Computed values

Within DFT (LDA), Br substituting for Te in CoTe (space group P4/nmm) (1 in 16) (remark: doubtful: it includes the strain energy of another functional's geometry) is found to have a substitution energy E<sub>sub</sub> of 0.1 eV.